Calculated properties

## Mg6Te5Se in C2/m, monoclinic, ε_[010] = -3.6%, uniaxial
DFT-PBEsol results
strain energy per atom: 9.034 meV atom⁻¹
uniaxial stress (+ tensile, − compressive): -3.304 GPa

## Co5Al in P-62m, -1% biaxial strain in the (0001) plane
PET-OMat-S (machine-learned potential) results
strain energy per atom: 2.750 meV atom⁻¹
average in-plane stress (tensile positive): -3.971 GPa

## PbSi6CGe6 in Cm, +0.5% biaxial strain in the (001) plane
BEEF-vdW results
strain energy per atom: 0.469 meV atom⁻¹
average in-plane stress (tensile positive): 0.779 GPa

## HfZrTiNi4As3P in Pm, monoclinic, +2% biaxial strain in (001), no Poisson relaxation
DFT-r2SCAN results
strain energy per atom: 11.62 meV atom⁻¹
average in-plane stress (tensile positive): 6.098 GPa